DFT results

- CsInO (R3m): r2SCAN+rVV10 ΔH<sub>f</sub> -1.12 eV per atom